First-principles data

| Formula | Method | Remark | Terrace site-to-site jump frequency per path at 25 °C [s⁻¹] | Terrace site-to-site jump frequency per path at 100 °C [s⁻¹] | Terrace site-to-site jump frequency per path at 250 °C [s⁻¹] | Terrace site-to-site jump frequency per path at 400 °C [s⁻¹] |
|---|---|---|---|---|---|---|
| a single Fe adatom at an A step (with a square microfacet) of Cu(111) | transition-state theory on PBEsol with r2SCAN+rVV10's prefactor | the same calculation in r2SCAN+rVV10 missed its lab check on barriers; only a scale, as the barrier is under 3 kT | 2.4e+11 | 3.7e+11 | 6.1e+11 | 8.1e+11 |